{"compound": "VReB₃", "space_group": "Cmcm, No. 63", "method": "GGA-PBE", "bulk modulus B [GPa]": 311}
{"compound": "Sb2C6PF9", "space_group": "Pm", "method": "r2SCAN+rVV10", "bulk modulus B [GPa]": 48}
{"compound": "PdUO4", "space_group": "P21/c", "system": "no spin", "method": "r²SCAN", "bulk modulus B [GPa]": 110}
{"compound": "Li₆MgMoO₆F₂", "space_group": "Immm, No. 71", "method": "r²SCAN", "bulk modulus B [GPa]": 101}
{"compound": "ScNbSe₂", "space_group": "P6₃/mmc, No. 194", "system": "non-spin-polarized", "method": "r²SCAN", "bulk modulus B [GPa]": 118}